First-principles data

MoO2Cl2 adsorbed on a full inhibitor layer of butanethiol (bound by BuSH + NH2* → C4H9S* + NH3; 3.4 per nm²), less one molecule per cell, on NH2- and H-passivated Si(100)-(2×1) with one of each on every dimer and the NH2 groups lined up on a single side of the row (1.18 nm² cell) was studied in r2SCAN+rVV10, where its minimum Cl(molecule)–H(surface) distance equals 2.42 Å, its minimum Mo(molecule)–N(surface) distance equals 2.31 Å and its height of the precursor's Mo relative to the undisturbed layer's topmost non-H atom equals -1.8 Å.

Within transition-state theory on optB88-vdW//r2SCAN+rVV10, the reaction CCTBA → Co2(CO)5(C6H10)* + CO* (CCTBA = dicobalt hexacarbonyl tert-butylacetylene) on clean Co(0001) (1.47 nm² cell, gas at 10 Pa) (remark: r2SCAN+rVV10 missed its lab check on sticking probabilities; from a constrained structure, not a true saddle; with estimated vibrations) is found to have a log k (base 10, k in s⁻¹) for the surface reaction from the adsorbed state at 250 °C of 10.3.